1. Hg2Cu4SiGeS8 [#6]: PBEsol+U electron effective mass m* 0.12 mₑ
2. PbSH2 [#8]: LDA average volume per atom 18.5 Å³/atom